a-InGaZnO4 at a low density of 5.24 g/cm³, O atom (bonded to 1 In and 2 Ga; 3.73 Å from the defect) at an O vacancy holding one H (charge -1; as H on metal; the missing O was bonded to 1 In and 2 Zn; nearest metals In at 1.7 Å, Zn at 1.8 Å, Zn at 1.9 Å, Zn at 2.5 Å and Zn at 3.2 Å) by LAK on r2SCAN geometries (remark: such values missed their lab check; a learned potential made the glass; metals trap two of the electrons, and in HSE06 such forms are almost never as stable as charge +1) => quadrupole coupling C_Q of ¹⁷O -4.88 MHz